First-principles data

La₂GeAt₂ in P3̄m1, trigonal / r2SCAN+rVV10 / effective hole mass parallel to the ab plane 0.82 m_e / m_h* (∥ c) 10 m_e
NH₅FeP₃O₁₀ in C2/c, monoclinic / r2SCAN+U / maximum spin moment within an atomic sphere 4.09 Bohr magnetons / average spin splitting in the highest 1 eV of occupied states 0.024 eV / mean spin-splitting energy over the first 1 eV of the unoccupied bands 0.005 eV / stabilization energy of the best altermagnetic state over the best competing magnetic state 1.6 meV per magnetic atom
Bi₂Rh in P2₁/c, monoclinic / DFT (r2SCAN) / 450 nm reflectance 60 % / 550 nm reflectance 57 % / 633 nm reflectance 56 % / 650 nm reflectance 55 %
gupeiite (Fe₃Si) / DFT (r2SCAN) / real part of the dielectric function at 633 nm 6.9 / imaginary permittivity ε″ at 633 nm 43
Zn₅Ca in Cmcm, orthorhombic / DFT (r2SCAN) / real part of the dielectric function at 633 nm -1.2 / imaginary permittivity ε″ at 633 nm 28
ZnMn3(P2O7)2 in P21/c / r2SCAN+U / C11 90.4 GPa / C12 64.0 GPa / C13 71.2 GPa / C22 177 GPa / C23 89.7 GPa / C33 196 GPa
La₈P₃Te₄S in R3̄m, rhombohedral / r2SCAN+rVV10 / 450 nm reflectance 25 % / 550 nm reflectance 23 % / 633 nm reflectance 14 % / 650 nm reflectance 13 %
CuLiCs₂Cl₄ in Fddd, orthorhombic / r2SCAN+rVV10 / m_h* (∥ c) 5.6 m_e / hole effective mass along [100] 11 m_e / hole effective mass along [010] 18 m_e
15R-ZnS in R3m / hybrid DFT (HSE06) / calculated smallest direct gap 3.40 eV / bandgap calculated with spin–orbit coupling (SOC) 3.38 eV [expt.: ZnS (phase not stated): band gap 3.66 eV (300 K, direct); ZnS (zinc-blende, F-43m): band gap 3.67 eV (298 K, direct, optical absorption)]
Cs2Te4O9 in I-42d / DFT (r2SCAN) / calculated bandgap energy 3.06 eV
C4H6Cl4Cu4N4 in P21/c / r2SCAN+rVV10 shifted to the HSE06 gap / calculated offset of the absorption onset above the band gap 0.09 eV / absorption threshold for vertical transitions at α = 10 μm⁻¹ 1.41 eV / direct-transition absorption coefficient α(589 nm) 29 per μm / ideal solar cell efficiency η (thickness L = 0.5 μm, direct absorption) 30.6 %
Hf₂Ba₅N₆ in P1̄, triclinic / DFT (r2SCAN) / formation enthalpy -1.22 eV/atom